DFT results

1. AcInTeO₆ (space group P-31c): DFT-r2SCAN formation energy from the elements -2.17 eV/atom
2. NaVTeO6 (space group P-31c): DFT-HSE06 theoretical energy gap 2.98 eV
3. NpCl3F (space group C2/m): r2SCAN+rVV10 shifted to the HSE06 gap index of refraction at 12° to the a-axis for a wavelength of 589 nm 1.92, RI at 589 nm (26° from the c axis) 1.95, refractive index n_b at 589 nm 2.01
4. TbPtGa (space group Pnma): DFT-r2SCAN shortest Pt–Ga bond length 2.59 Å, shortest Tb–Pt bond length 2.91 Å
5. Au₄Ga₂Sn₅ (space group C2/m): DFT-r2SCAN reflectivity at 450 nm 78 %, reflectivity at 550 nm 80 %, reflectivity at 633 nm 81 %, reflectivity at 650 nm 82 %
6. Fr₄IBr₃ (space group Cmmm): r2SCAN+rVV10 average QTAIM charge of Fr 0.84 e, average QTAIM charge of I -0.81 e, average QTAIM charge of Br -0.85 e
7. AgNiTc2O8 (space group C2/m): r2SCAN+U number of 4d electrons per silver atom in filled states 9.8, silver 4d band centre (filled states only, Fermi level at zero) -3.25 eV, number of 3d electrons per nickel atom in filled states 8.2, nickel 3d band centre (filled states only, Fermi level at zero) -4.56 eV, number of 4d electrons per technetium atom in filled states 4.3, technetium 4d band centre (filled states only, Fermi level at zero) -7.18 eV
8. ZrCuSn₂ (space group P4/nmm): DFT-r2SCAN ρλ figure of merit along the worst transport axis 20.6 ×10⁻¹⁶ Ω m²
9. ZnIn₃ (space group R-3m): DFT-r2SCAN shortest Zn–In bond length 2.83 Å, minimum In–In interatomic distance 3.13 Å
10. Ba₃HfIr₂O₉ (space group P6₃/mmc): DFT-r2SCAN net spin moment 0.00 μB/atom
11. Ba₂CuAu₃Ge₄ (space group P-4m2): DFT-r2SCAN CIELAB lightness 75, a* value 6, b* coordinate in CIELAB colour space 7, C*_ab 9
12. Zr₂TiBi (space group P4/mmm): DFT-r2SCAN free-carrier plasma frequency 2.12 eV, root mean square (RMS) electron velocity on the Fermi surface 2.59 ×10⁵ m/s, ρ_0λ product 31.7 ×10⁻¹⁶ Ω m², min. plasma freq. 2.11 eV, maximum Drude plasma frequency 2.15 eV, electrical resistivity times electron mean free path (ρ·λ) for transport along the best axis 30.6 ×10⁻¹⁶ Ω m²
13. Ba₆Mg₇F₂₆ (space group Immm): r2SCAN + spin-orbit coupling r2SCAN E_g w/ SOC 8.06 eV
14. Ga₄SnO₇ (space group Pmn2₁), 119Sn Mössbauer parameters: DFT-r2SCAN Sn isomer shift δ (vs. CaSnO₃ or SnO₂) 3.34 mm/s, quadrupole splitting (QS) at the Sn site 1.64 mm/s, principal EFG component V_zz at the Sn site -19.8 ×10²¹ V/m², tin electric field gradient (EFG) asymmetry parameter 0.03
15. Pa₂Ru₆P (space group Fm-3m): DFT-r2SCAN density of states at the Fermi level 0.48 per eV per atom
16. Ni₂GaAs (space group P2₁/c): DFT-r2SCAN number of 3d electrons per nickel atom in filled states 8.8, nickel 3d band centre (filled states only, Fermi level at zero) -2.39 eV, number of 4s electrons per gallium atom in filled states 1.3, gallium 4s band centre (filled states only, Fermi level at zero) -6.78 eV, number of 4p electrons per gallium atom in filled states 2.2, gallium 4p band centre (filled states only, Fermi level at zero) -3.99 eV